formula  symmetry  case  method  remark  result
bare AlN(10-10)  -  surface N atom (bonded to 3 Al, and to Si of the adsorbate; 0.2 Å above the adsorbate-free surface's top heavy atom) beside reacted SiHMe3 (split into C2H7Si (on Al and N) and CH3 (on Al)), coverage 1.08 per nm²  PBEsol ΔSCF on r2SCAN+rVV10 geometries  its lab check passed, but had no case like this; other products may be lower  core-level N 1s binding energy (from the vacuum level of the adsorbate-free surface, calibrated to one measured line) 402.27 eV; core-level N 1s binding-energy shift (relative to the substrate's own line) 0.92 eV
amorphous Al2O3 on amorphous InGaZnO4  -  Al atom (bonded to 5 O at 1.75 to 2.15 Å and 1 Cl at 2.26 Å; bonded to the added Cl; 2.9 Å into the amorphous Al2O3 from the interface) at an O vacancy with added Cl (charge +1; 5.2 Å into the amorphous Al2O3 from the interface) in a stack  HSE06  one small model of the interface  intrinsic-atomic-orbital (IAO) charge of Al (ground state) 1.21 e
electron-impact cracking of SiF2Br gas to SiF2⁺ + Br + 2e⁻  -  -  r2SCAN-D4//ωB97X-D3(BJ)  not checked against measurements  thermochemical threshold energy at 0 K 12.76 eV
zinc-blende indium(III) arsenide  F-43m  Re replacing In (Re_In)  DD-RSH-CAM  spin-orbit coupling matters here, and is left out; less sure for a partly filled d or f shell; a charge may not be stable; this method missed its lab check  transition level above valence band (+2/+1) 0.11 eV; transition level below conduction band (+2/+1) 0.42 eV
gaseous SiMe2(nBu)  -  name: butyldimethylsilicon  r2SCAN-D4//ωB97X-D3(BJ)  this method's mean absolute error is over its lab check's limit  adiabatic electron affinity 0.77 eV
the aqueous reaction H2O2 + As(OH)2(OAs(OH)2) → As(OH)2(OOH) + As(OH)3  -  undissociated molecules at 1 mol/L in pure water, no explicit solvent  r2SCAN-D4/SMD//B3LYP-D4  checked against only a few measurements  Gibbs energy of reaction at 25 °C -10.8 kJ/mol
low-density non-crystalline InGaZnO4 (mass density 4.75 g/cm³)  -  Zn atom (bonded to 4 O at 1.92 to 2.05 Å), defect-free, quenched sample 2  r2SCAN  such values missed their lab check; a learned potential made the glass  quadrupole coupling C_Q of ⁶⁷Zn 19.0 MHz; field-gradient asymmetry η 0.67
polar orthorhombic (Pca21) ZrO2 with N on 1.56% of the anion sites and F on 1.56% of the anion sites  -  stress-free, Zr32O62NF cell, single domain, axis 1 the long one and 3 along the polarization as counted from fluorite  PBEsol  not checked against measurements  elastic constant C44 81 GPa; elastic constant C55 84 GPa; elastic constant C66 118 GPa
surface reaction CCHCHCC_ads → CHCHCC_ads + C_ads over Mo(111)  -  -  RPBE//rev-vdW-DF2  not checked against measurements  reaction energy (each species adsorbed separately) 0.11 eV
zinc–platinum neutral-atom pair in isolation  -  lowest electronic state found, relative to the separate atoms  scalar-relativistic ωB97M-V  not checked against measurements; lacks spin-orbit coupling, which matters here  interaction energy (1.6 Å apart) 9.582 eV; interaction energy (1.8 Å apart) 2.257 eV; interaction energy (2 Å apart) -0.494 eV; interaction energy (2.2 Å apart) -1.290 eV
amorphous phase of In-Ga-Zn-O with 2:1:1 cation stoichiometry  -  Ga atom (bonded to 4 O; 3.46 Å from the defect) at an O vacancy (charge +2; the missing O was bonded to 2 In and 1 Zn; nearest metals In at 2.2 Å, Zn at 2.4 Å, In at 2.4 Å, In at 3.1 Å and Zn at 3.2 Å)  r2SCAN  not checked against measurements; a learned potential made the glass; without the cell's charged background, about 0.2 eV higher per unit of positive charge; with the core hole its sign may differ  initial-state Ga 1s binding-energy shift (relative to its element's mean in the defect-free film) -0.16 eV; initial-state Ga 1s binding-energy shift (relative to the same atom without the defect) 0.00 eV
interstitial H in amorphous In-Ga-Zn-O with an In:Ga:Zn atomic ratio of 1:3:6  -  charge -1, as a hydroxyl whose O is bonded to Zn at 1.94 Å, In at 2.19 Å, Ga at 2.32 Å, with the next O 1.68 Å from H  r2SCAN  a learned potential made the glass; this method's wavenumbers just missed their lab check  harmonic O-H stretch wavenumber 3217 cm-1; O-H bond length 0.988 Å; Bader charge of H 0.62 e
a single Ru adatom on Cu(100) with Ag in a quarter of its top layer  -  -  transition-state theory on r2SCAN+rVV10  not checked against measurements; the adatom is metastable, as it's lower once it enters or rearranges the surface; the added element's arrangement is assumed  rate per path of hopping in the easiest direction (25 °C) 210 s⁻¹; rate per path of hopping in the easiest direction (100 °C) 25000 s⁻¹; rate per path of hopping in the easiest direction (250 °C) 5.7e+06 s⁻¹; rate per path of hopping in the easiest direction (400 °C) 1.2e+08 s⁻¹
Ge–N bond cleavage in Ge(OH)3-NHGe(OH)3 (a cluster model of an oxidized germanium nitride surface) by OH⁻ in aqueous solution  -  3 further explicit waters, etchant at 1 mol/L, associative path  ωB97M-V/SMD//B3LYP-D4  this method missed its lab check  Gibbs energy of the reactant complex relative to the separated reactants (25 °C) -14.0 kJ/mol; Gibbs energy of the first transition state relative to the separated reactants (Ge-O forms and H transfer, 25 °C) 5.6 kJ/mol; Gibbs energy of the first intermediate relative to the separated reactants (adduct, 25 °C) -18.5 kJ/mol; Gibbs energy of the second transition state relative to the separated reactants (H transfer, 25 °C) 10.3 kJ/mol; Gibbs energy of the second intermediate relative to the separated reactants (adduct, 25 °C) -15.6 kJ/mol; Gibbs energy of the third transition state relative to the separated reactants (H transfer, 25 °C) -3.2 kJ/mol
silicon (100)-(2×1) surface passivated with one NH2 and one H per dimer, NH2 groups in a line on one side of the dimer row  -  reaction N-H* + SiMe3(NMe2) → N-SiMe3* + HNMe2 (first ligand exchange), 1.18 nm² cell  RPBE//r2SCAN+rVV10  r2SCAN+rVV10 missed its lab check on barriers  activation barrier (from the adsorbed state) 1.58 eV; transition-state energy (relative to the separated reactants) 1.76 eV; reverse barrier (from the adsorbed products) 1.44 eV; overall barrier (largest rise from any state to a later one, desorption included) 1.76 eV
gas-phase dissociation Ag(Me-amd) → Ag + Me-amd  -  Me-amd: N,N'-dimethylacetamidinato  B2GP-PLYP-D3(BJ)//ωB97X-D3(BJ)  not checked against measurements  bond dissociation energy at 0 K 2.03 eV
conversion of adsorbed Mo(NH3)Br2 to adsorbed Mo(HBr)(NH2)Br on Mo/N-terminated β-Mo2N(001)  -  -  rev-vdW-DF2  this method puts whole depositions too far uphill  reaction energy (each species adsorbed separately) 1.40 eV
clean Si(001)-2×1  -  reaction GeH4(g) → GeH3* + H* (dissociative adsorption) at the two atoms of one dimer (bare Ge and bare Ge), 2.36 nm² cell  HSE06-D3(BJ)//r2SCAN+rVV10  not checked against measurements  adsorption energy before reaction (negative if bound) -0.56 eV; reaction energy (from the separated reactants to the product) -1.85 eV
MoSi2 (molybdenum disilicide)  I4/mmm  Ag diffusion via vacancies, on Si's site, paired with a vacancy of Si  r2SCAN  -  Bader charge of Ag (in the lowest state) -0.29 e; magnetic moment of Ag (in the lowest state) 0.0 μB; relaxation volume (in the lowest state) 4.8 Å³; shortest Ag-Si distance (in the lowest state) 2.52 Å; shortest Ag-Mo distance (in the lowest state) 2.67 Å
Heusler InAg2Li  -  -  RPBE + Boltzmann transport  the same calculation in r2SCAN missed its lab check  electron mean free path at 295 K, as ρλ over the phonon-limited resistivity 11.3 nm; current-weighted electron mean free path at 295 K 11.9 nm
a single Ru adatom at a B step (with a triangular microfacet) of Ru(0001)  -  -  transition-state theory on RPBE with PBEsol's prefactor  the same calculation in r2SCAN+rVV10 missed its lab check on barriers; functionals disagree on its spin  rate per path of hopping on the terrace (25 °C) 830 s⁻¹; rate per path of hopping on the terrace (100 °C) 71000 s⁻¹; rate per path of hopping on the terrace (250 °C) 1.1e+07 s⁻¹; rate per path of hopping on the terrace (400 °C) 1.9e+08 s⁻¹
rutile-structured TiO2 with Ti-site Sn substitution (1 in 8 f.u.)  -  stress-free, space group C2/m  r2SCAN+rVV10  not checked against measurements  mean bond length of Ti 1.955 Å; shortest bond of Ti 1.901 Å; effective coordination number of Ti 5.9; largest displacement of Ti from its ideal site 0.10 Å; mean bond length of Sn 2.042 Å; shortest bond of Sn 2.031 Å
gaseous [CuI]2  -  name: copper monoiodide dimer  PBE0-D3(BJ)//ωB97X-D3(BJ)  not checked against measurements; probably a little low, as the bonds to iodine come out too short  vertical electron affinity 0.71 eV; anion vertical detachment energy (the anion is rearranged) 2.30 eV
reaction of GeH3-H with F⁻ in water that breaks the Ge–H bond  -  3 further explicit waters, etchant at 1 mol/L, direct path with no adduct  LC-ωPBE-D3(BJ)/SMD//B3LYP-D4  this method missed its lab check; the change with temperature is unreliable; ωB97M-V's barriers for Ge and SiGe are far above those from measured etch rates  log10 of the Eyring rate per bond in s⁻¹ (80 °C, 1 mol/L of etchant) -14.2